Q: What does hybrid DFT (HSE06) give for a substitutional Ni atom (Ni(C)) in carbon in Fd-3m, no. 227 (charge -2, spin 1, about C3v symmetry, nucleus: C with 4 C at 1.48 to 1.56 Å, 2.51 Å from the atom with the most spin, mean of 3 alike)?
A: The A_iso(¹³C) is 6.83 MHz, the b(¹³C) (where A∥ = a + 2b) is 1.15 MHz, the site spin magnetisation (Voronoi-cell integration) is 0.013 electrons, the s-orbital spin population in the atom's PAW sphere is 0.002 electrons and the integrated p spin density inside the atomic PAW sphere is 0.005 electrons.

Task: estimate the r2SCAN on HSE06 geometries result for Si-site Mo (Mo(Si)) in 3C-carborundum (3C polytype, charge 0, spin 1, about Td symmetry, nucleus: C with 4 Si at 1.89 Å, 3.62 Å from the atom with the most spin, mean of 12 alike) (remark: in a test radical the isotropic part was over 25% off the all-electron value).
Answer: A_iso(¹³C) -0.26 MHz and b(¹³C) (where A∥ = a + 2b) 0.37 MHz